VFe2CoN in Pmmm
functional: MACE-MPA-0 (machine-learned potential)
mixing energy relative to VFe3N and VCo3N in the P4/mmm structure: 10.57 meV per atom